According to PBEsol (partly with r2SCAN force constants) + T-matrix and Boltzmann transport, the N_i defect in 3C-silicon carbide in #216 (charge +1, 2 unpaired electrons, no free-carrier scattering, 1e20 defects/cm³) (remark: the same calculation in r2SCAN missed its lab check on dopants that give free carriers; the defect's scattering is probably a little low; leaves out scattering by the defect's spin or reorientation; may not be converged in the phonon mesh; from a small supercell, whose images affect the defect strongly) has a lattice thermal conductivity κL at 200 K of 308 W/(m K), a lattice thermal conductivity κL at 400 K of 169 W/(m K) and a lattice thermal conductivity κL at 600 K of 120 W/(m K).